Computed values

r2SCAN+rVV10 run on Ta2NiO4Se2 in Amm2 finished: magnetic moment = 0.0 μB per atom
r2SCAN+U run on MoNi₃O₆ in P-3m1, No. 164 finished: magnetic moment = 0.0 μB per atom
r²SCAN run on Mo₂V in C2/m, No. 12 finished: magnetic moment = 0.0 μB per atom
r2SCAN+rVV10 run on Nb₂TiO₇ in P2₁/c, No. 14, spin polarization neglected finished: density = 5.04 g/cm³, cohesive energy = 6.90 eV/atom; vs lab value: Nb2TiO7 (monoclinic, C2/m): density 4.34 g/cm³